First-principles data

When a neutral Al vacancy (9-fold site) in RhAl5 (I4/mcm) (48-atom cell) is calculated with r²SCAN, the mean radial displacement of the defect's first coordination shell (positive outward) is -0.056 Å and the max. displacement of host atoms is 0.624 Å.
We ran TM on Mg2PdH4 (I4/mmm) and found that its DOS within ~0.4 eV of EF is 0.103 states/eV per atom.